Simulation summary

We ran HSE06 on a carbon–magnesium defect pair (C_i–Mg_Si) in 4H-silicon carbide (Si_k site, net magnetic moment 1 μB when the charge is -1 and 0 μB when it is -2) (remark: such values missed their lab check) and found that its Franck–Condon relaxation energy in charge state -1 after a vertical transition from charge state -2 is 0.51 eV, its HR factor, q = -1, starting at the q = -2 geometry is 6.9, its effective phonon energy ħΩ in charge state -1, along the -1/-2 configuration coordinate is 68 meV, its Franck–Condon relaxation energy in charge state -2 after a vertical transition from charge state -1 is 0.50 eV, its HR factor, q = -2, starting at the q = -1 geometry is 6.8 and its effective phonon energy ħΩ in charge state -2, along the -1/-2 configuration coordinate is 69 meV.
When Al(N(CH3)2)2(acac) adsorbed on Al/Cu-terminated θ-CuAl2(101) (acac: acetylacetonate) is calculated with r²SCAN+rVV10//rev-vdW-DF2 (remark: the same calculation in rev-vdW-DF2 missed its lab check on binding energies), the ΔG_ads (harmonic approximation, 200 °C, 10 Pa) is -0.93 eV, the ΔG_ads (harmonic approximation, 300 °C, 10 Pa) is -0.60 eV and the ΔG_ads (harmonic approximation, 400 °C, 10 Pa) is -0.27 eV.
When the band of the Mo-C stretch of C bonded to Mo and O (mixed with the torsion of NH2 bonded to Si; the lower in wavenumber of 2 such; one mode per cell) at the reacting site after the step Mo(CO)6 → Mo(CO)5* + CO on β-Si3N4(0001) with 6.0 NH2 and 6.0 NH per nm² (1.5 nm² cell) is calculated with PBEsol (remark: the product may have lower forms), the avg. bond length (stretching bonds) is 2.014 Å.
When monoclinic (P21/c) Hf0.5Zr0.5O2 with Gd on 12.5% of cation sites and F on 6.25% of anion sites (fully relaxed Hf14Zr14Gd4O60F4 supercell, one special quasi-random structure) is calculated with r²SCAN (remark: not checked against measurements), the energy difference from the polar Pca2_1 phase, E − E(Pca2_1) is -43.5 meV per formula unit.
When a magnesium–carbon defect pair (Mg_B–C_B) in h-boron nitride (at the measured lattice, charge -1, spin 1/2, about C1 symmetry, nucleus: Mg with 4 N at 1.88 to 2.23 Å, part of the defect, 2.75 Å from the atom with the most spin) is calculated with HSE06 (remark: this charge is never the stable one), the ²⁵Mg quadrupolar coupling constant C_Q is 9.08 MHz, the η_Q is 0.64, the net unpaired spin inside the atomic Voronoi polyhedron is 0.023 electrons, the integrated s spin density inside the atomic PAW sphere is 0.003 electrons, the site-projected net spin of p character (PAW sphere) is 0.004 electrons and the atomic d spin population ρ_d (PAW sphere) is 0.001 electrons.
When GeH2(OH)-GeH3 + F⁻ + NH4⁺ in water, Ge-Ge bond cleavage (cluster model of germanium) (explicit solvation by 3 extra waters, 1 molar etchant in preassociated form, associative channel) is calculated with LC-ωPBE-D3(BJ)/SMD//B3LYP-D4 (remark: this method missed its lab check; ωB97M-V's barriers for Ge and SiGe are far above those from measured etch rates), the free energy of activation ΔG_act (25 °C, max. rise from reactants or any prior minimum) is 136.7 kJ/mol and the log10 of the Eyring rate constant per bond (s⁻¹) at 25 °C and 1 M preassociated etchant is -11.2.
When Ag on Hf's site in HfZrO4 (Pc) (polar orthorhombic phase, Hf and Zr in alternate (001) planes, charge 0, spin 1/2, about C1 symmetry, nucleus: Zr with 7 O at 2.02 to 2.27 Å, 2.1 Å from the atom with the most spin) is calculated with DD-PBE0 on HSE06 geometries (remark: hardly checked against measurements for such a metal; the isotropic part lacks core polarization), the ⁹¹Zr anisotropic hyperfine coupling constant b (A∥ = a + 2b) is -0.33 MHz.
When a substitutional niobium atom in germanium (q = 0, S = 1/2, Nb displaced from the lattice site, akin to an interstitial–vacancy complex) is calculated with r²SCAN + T-matrix and Boltzmann transport (remark: this method missed its lab check; leaves out scattering by the defect's spin or reorientation; rough, as its electronic state depends on the k-points), the lattice thermal conductivity κ_L (300 K, 1e17 defects/cm³) is 60.2 W/(m K), the k_L (300 K, defect conc. 1e18 cm⁻³) is 58.9 W/(m K), the lattice heat conductivity for 1 × 10¹⁹ defects per cubic centimeter at 300 K is 49.9 W/(m K) and the k_ph (300 K, defect conc. 1e20 cm⁻³) is 27.2 W/(m K).